Computed values

| Formula | Symmetry | Case | Functional | Remark | Cleavage energy Ecl [J m⁻²] |
|---|---|---|---|---|---|
| gamma-GaSe | - | two-dimensional crystal, 3 layers | PBEsol+D3(BJ) | - | 0.49 |
| alpha-GeS | - | two-dimensional crystal, 3 layers | rVV10 | - | 0.55 |
| MoTe4Br | P-1 | sheet, 2 layers | PET-OMat-S+D3(BJ) (machine-learned potential) | - | 0.41 |
| ordered GaSe₀.₂₅S₀.₇₅ | Cm | two-dimensional crystal, 1 layer | MACE-MPA-0+D3(BJ) (machine-learned potential) | - | 0.32 |
| VSe2 | P-3m1 | sheet, 2 layers | PBE+D3(BJ) | not the ground state | 0.61 |
| SnPtS4 | P2/m | sheet, 1 layer | PBE+D3(BJ) | - | 0.42 |
| MoSSe | P-3m1 | sheet, 5 layers | PET-OMAD-S+D3(BJ) (machine-learned potential) | - | 0.91 |
| ordered SnS₁.₅Se₀.₅ | Cm | two-dimensional crystal, 3 layers | PET-MAD-S 1.6+D3(BJ) (machine-learned potential) | - | 0.31 |
| ordered W₀.₅Mo₀.₅Te₂ | Cm | two-dimensional crystal, 1 layer | rVV10 | - | 0.45 |
| BiSbTe₃ | P2₁/m | two-dimensional crystal, 2 layers | PBE+D3(BJ) | - | 0.46 |
| ordered GaTe₀.₂₅Se₀.₇₅ | P2/m | two-dimensional crystal, 1 layer | PET-OMAD-S+D3(BJ) (machine-learned potential) | - | 0.48 |
| ordered In₀.₅Ga₀.₅Se | R3m | two-dimensional crystal, 2 layers | PBE+D3(BJ) | - | 0.33 |